First-principles data

crystal  system  theory  remark  result
hydrogen-terminated silicon (111) with one Si-H bond per top-layer atom  etch step (*Si)GeF3 + HCl(g) → *SiH + GeClF3(g) (HCl breaking the last Ge-Si back bond), 1.15 nm² slab model  r2SCAN+rVV10  its k-points omit Γ, so the gap may be too wide  vacuum-aligned lowest unoccupied level of the product slab, free of gaseous products -3.62 eV
SiO2(101) (α-cristobalite, 4.9 single silanols/nm²)  reaction O-SiH2(NEt2)* + H → O-SiH2(NEtCHMe)* + H2 (hydrogen abstraction by a radical; following O-H* + SiH2(NEt2)2 → O-SiH2(NEt2)* + HNEt2; the grafted Si is bonded to one O of the surface), lateral cell size 1.63 nm²  HSE06-D3(BJ)//r2SCAN+rVV10  -  vacuum-aligned lowest empty level of the slab after reaction and purge of any gaseous product -1.22 eV